r2SCAN on HSE06 geometries run on rutile germanium dioxide in P4_2/mnm, copper-for-germanium substitution (CuGe), defect charge -2, spin quantum number 1/2, local symmetry approx. C2h finished: net unpaired spin on all copper atoms combined = 0.75 electrons, net unpaired spin on all germanium atoms combined = -0.01 electrons, net unpaired spin on all oxygen atoms combined = 0.27 electrons
r2SCAN on HSE06 geometries run on baddeleyite-type hafnium oxide, nitrogen-for-oxygen substitution adjacent to a copper interstitial (N_O–Cu_i), q = +1, S = 1/2, 3-fold coordinated O site with a mean Hf–O distance of 2.08 Å, approximate C1 symmetry finished: net unpaired spin on all copper atoms combined = 0.51 electrons, net unpaired spin on all hafnium atoms combined = 0.01 electrons, net unpaired spin on all nitrogen atoms combined = 0.16 electrons, net unpaired spin on all oxygen atoms combined = 0.32 electrons
DD-PBE0 on HSE06 geometries run on cubic yttrium oxide in Ia-3, copper-for-yttrium substitution (CuY), defect charge +2, spin quantum number 1, Y lattice site coordinated to 6 O, ⟨d⟩ = 2.28 Å, point symmetry approx. C1 (remark: a lower, rearranged state exists) finished: net unpaired spin on all copper atoms combined = 0.00 electrons, net unpaired spin on all oxygen atoms combined = 2.04 electrons, net unpaired spin on all yttrium atoms combined = -0.03 electrons
r2SCAN on HSE06 geometries run on wurtzite zinc oxide, copper-for-zinc substitution adjacent to a sulfur-for-oxygen substitution (CuZn–SO), defect charge +1, total spin 1, approximate point group Cs (remark: another electronic state than HSE06's) finished: net unpaired spin on all copper atoms combined = 0.80 electrons, net unpaired spin on all oxygen atoms combined = 0.77 electrons, net unpaired spin on all sulfur atoms combined = 0.32 electrons, net unpaired spin on all zinc atoms combined = 0.11 electrons